Computed values

[DD-r²SCAN] rock-salt MgO, point defect Cr_Mg, net spin 3 μB at charge +1 and 4 μB at charge 0 (remark: such barriers missed their lab check, and real ones can be far lower): nonradiative electron capture barrier in the Marcus approximation, charge state +1 before capture = 0.27 eV, Marcus-theory energy barrier to hole capture, initial charge 0 = 1.86 eV
[DD-r²SCAN] monoclinic Ga2O3, Ca_Ga-V_Ga complex, on the Ga site with 4 O neighbours at a mean 1.84 Å and the Ga site with 6 O neighbours at a mean 2.00 Å, net spin 0 μB at charge -2 and 1 μB at charge -3, in a metastable form at charge -2 (remark: one charge is never the lowest (negative U); may be a broken-symmetry spin state; the pair isn't bound at some charges; an unsure charge correction; the host also self-traps holes; such barriers missed their lab check, and real ones can be far lower): Marcus-theory energy barrier to hole capture, initial charge -3 = 0.20 eV
[DD-r²SCAN] 3C-GaP, point defect Ag_Ga, net spin 2 μB at charge 0 and 1 μB at charge -1 (remark: the spin is unsure; such barriers missed their lab check, and real ones can be far lower): Marcus-theory energy barrier to hole capture, initial charge -1 = 0.34 eV
[HSE06] α-Al2O3 (space group R-3c), Ga on Al's site next to interstitial H, net spin 0 μB at charge +1 and 1 μB at charge 0, in a metastable form at charge +1 (remark: one charge is never the lowest (negative U); other motions may carry the capture; the carrier changes its orbital on the way; one vibration describes it poorly; from an extrapolated curve; such barriers missed their lab check, and real ones can be far lower): Marcus-theory energy barrier to hole capture, initial charge 0 = 0.18 eV
[DD-r²SCAN] C (space group Fd-3m, #227), Sn_C-V_C complex, net spin 1 μB at charge +1 and 2 μB at charge 0 (remark: such barriers missed their lab check, and real ones can be far lower): Marcus-theory energy barrier to hole capture, initial charge 0 = 2.28 eV
[HSE06] m-HfO2, Al_Hf-V_O complex, on the O site with 3 Hf neighbours at a mean 2.08 Å, net spin 0 μB at charge +1 and 1 μB at charge 0 (remark: such barriers missed their lab check, and real ones can be far lower): nonradiative electron capture barrier in the Marcus approximation, charge state +1 before capture = 0.01 eV
[r²SCAN] bixbyite In2O3 (space group Ia-3, #206), N_O-V_In complex, on the In site with 6 O neighbours at a mean 2.19 Å, net spin 1 μB at charge +3 and 0 μB at charge +2 (remark: it has rearranged away from the named sites; one charge is never the lowest (negative U); the same atoms are lower as another defect; one charge would lose its carrier to a band; from an extrapolated curve; such barriers missed their lab check, and real ones can be far lower): nonradiative electron capture barrier in the Marcus approximation, charge state +3 before capture = 0.89 eV
[HSE06] diamond cubic Si (space group Fd-3m, #227), Ge_Si-N_i complex, net spin 0 μB at charge +1 and 1 μB at charge 0 (remark: such barriers missed their lab check, and real ones can be far lower): Marcus-theory energy barrier to hole capture, initial charge 0 = 0.23 eV